Calculated properties

We ran harmonic transition-state theory on rev-vdW-DF2 on the surface step cyclo[CH(SiH2)CHCHCHCH]* → (Cp)* + SiH2* on the Si-terminated C54-TiSi2(111) surface (remark: this method missed its lab check on barriers) and found that its lg(k_fwd/s⁻¹) at 200 °C is 8.9, its lg(k_fwd/s⁻¹) at 300 °C is 9.5 and its lg(k_fwd/s⁻¹) at 400 °C is 9.9. When Cl-atom loss on electron ionization of gaseous OsOCl4 (products: OsOCl3⁺ + Cl + 2 e⁻) is calculated with r2SCAN-D4//ωB97X-D3(BJ) (remark: not checked against measurements), the thermochemical onset at 0 K is 11.37 eV. When gaseous AlCl3(NHMe2) (name: trichloro(dimethylamine)aluminium) is calculated with ωB97M-V//ωB97X-D3(BJ), the Cl 3p character of the vertically ionized orbital is 100 % and the rms radius of the orbital vacated by ionization without geometry relaxation is 2.3 angstrom. When Mg-Ge co-doped wurtzite AlN with 16.7% Mg and 16.7% Ge on the cation sites (fully relaxed, single Al32Mg8Ge8N48 SQS, single domain) is calculated with LDA (remark: not checked against measurements), the C11 is 351 GPa, the C12 is 132 GPa, the C13 is 104 GPa, the C33 is 334 GPa and the C44 is 101 GPa.